## ordered WS1.5Te0.5 [Pm]
vdW-DF-C09 results
volume per atom: 20 A^3/atom

## HfTa2V3N6 [P-6m2]
PET-OMat-S (machine-learned potential) results
remark: without LO-TO splitting
ω_max(Γ): 663 1/cm

## PdNiGeSi [Pmn21]
PBEsol results
ΔE_f: -0.5 eV atom⁻¹

## ZrTiPd [P4/mmm]
PBEsol results
electron-phonon resistivity at 300 K: 33 μΩ·cm

## MgLu2GeO6 [R3], -2.4% biaxial strain in the (0001) plane
HSE06 results
theoretical minimum vertical band gap: 6.430 eV

## ordered Zr0.5Ti0.5Ta5 [C2/m]
PBEsol results
longitudinal sound velocity v_l (polycrystalline): 4.138 km/s
S-wave velocity of the polycrystalline material: 1.930 km/s
θ_D^el: 247.5 K

## Cu2CrScO4 [C2/m]
r2SCAN results
bulk modulus K: 161 GPa

## Zr2VC3 [I4/mmm]
r2SCAN+rVV10 results
ΔE_f: -0.7 eV atom⁻¹

## ordered ZnSe0.125Te0.875 [P-4m2]
PBEsol results
remark: doubtful: two programs disagree under PBEsol
static relative permittivity: 11

## Cs3KRb2Au3F3 [Cm]
PET-MAD-S 1.6 (machine-learned potential) results
bulk modulus K: 17 GPa

## Nb2WVC4 [Cm]
r2SCAN+SOC results
theoretical E_gap: 0.0 eV

## Ca2MnN2 [C2/m]
r2SCAN results
remark: not the ground state; doubtful: the cell isn't fully relaxed
ΔE_f: -0.9 eV atom⁻¹

## Zr3RuAl3Sn2 [P-62m]
HISS results
theoretical E_gap: 0.0 eV

## Ti6AlSn [P4/mmm]
PBEsol results
D(E) averaged from about 0.2 eV below to about 0.2 eV above E_F: 1.082 states/eV per atom
arithmetic mean of the Voigt and Reuss shear moduli: 62.31 GPa
E_VRH: 159.6 GPa
elastic stiffness c11: 164.1 GPa
elastic stiffness c12: 103.6 GPa
elastic stiffness c13: 95.73 GPa

## TiPtSi [F-43m]
PBEsol results
lowest optical phonon frequency at Γ (imaginary shown as negative): 258.4 1/cm
direction-averaged lattice contribution to the thermal conductivity at 300 K: 32.24 W/mK
κ_l,avg (300 K, no isotope scattering): 33.80 W/mK

## Ga2S2Se [Cc]
PBEsol results
static relative permittivity: 11

## Ba3Hf2PbO9 [P-3m1]
PBEsol results
ΔE_f: -2.9 eV atom⁻¹

## Al6P3As2Sb [Pmm2]
PBEsol results
volume per atom: 23 A^3/atom

## In2Al3As2Sb3 [R3m]
LDA results
volume per atom: 28 A^3/atom

## GePb2Te3 [P-3m1], external pressure of 4 GPa
HSE06 results
relative change in volume ΔV/V_0: -7.242 %

## YAgTe2 [P2/m]
PBEsol results
S-wave velocity of the polycrystalline material: 1.664 km/s
θ_D^el: 178.7 K

## CaY2SnC [P4/mmm]
LDA results
D(E) averaged from about 0.2 eV below to about 0.2 eV above E_F: 0.131 states/eV per atom

## LaPtGe3 [I4mm], -1.5% uniaxial strain along [001]
r2SCAN results
remark: without LO-TO splitting
ω_max(Γ): 238 1/cm

## Pb2TeSe6 [C2/m]
LDA+SOC results
remark: doubtful
D(E) averaged from about 0.4 eV below to about 0.4 eV above E_F: 0.315 states/eV per atom